N1 Ta1 (Fm-3m, #225), freestanding (100) thin film (t = 2.2 nm), 10 atomic layers thick, [011] transport direction, T = 300 K; DFT (r2SCAN) (remark: not checked against measurements); width-normalized ballistic conductance 31.9 G₀/nm; area-normalized ballistic conductance 1.12 ×10¹⁵ S/m²; ballistic conductance per unit area relative to bulk 0.682; conductivity ratio σ/σ_bulk assuming equal, constant relaxation times 0.515
Re (P63/mmc), free-standing 1.19 nm thick (10-10) film, 10 atomic layers, both faces Re-terminated and cut 0.80 Å above the next layer, 300 K, current along [0001]; PBEsol on rescaled r2SCAN geometries (remark: not checked against measurements); width-normalized ballistic conductance 16.2 G₀/nm; area-normalized ballistic conductance 1.06 ×10¹⁵ S/m²; ballistic conductance per unit area relative to bulk 0.689; conductivity ratio σ/σ_bulk assuming equal, constant relaxation times 0.442
C1 Ta1 (Fm-3m, #225), freestanding (100) thin film (t = 0.67 nm), 3 atomic layers thick, [011] transport direction, T = 300 K; RPBE on rescaled r2SCAN geometries (remark: not checked against measurements); width-normalised ballistic conductance for a chemical potential shift of -0.2 eV 7.87 G₀/nm; width-normalised ballistic conductance for a chemical potential shift of -0.1 eV 8.27 G₀/nm; width-normalised ballistic conductance for a chemical potential shift of +0.1 eV 8.82 G₀/nm; width-normalised ballistic conductance for a chemical potential shift of +0.2 eV 9.03 G₀/nm
C1 W1 (P-6m2, #187), freestanding (0001) thin film (t = 1.28 nm), conduction along [11-20] at 300 K, ordered array of 6.8 nitrogen adatoms per nm² on the upper face of 9 atomic layers ending in tungsten on both sides; DFT (r2SCAN) (remark: not checked against measurements); width-normalised ballistic conductance for a chemical potential shift of -0.2 eV 7.96 G₀/nm; width-normalised ballistic conductance for a chemical potential shift of -0.1 eV 7.44 G₀/nm; width-normalised ballistic conductance for a chemical potential shift of +0.1 eV 6.44 G₀/nm; width-normalised ballistic conductance for a chemical potential shift of +0.2 eV 5.54 G₀/nm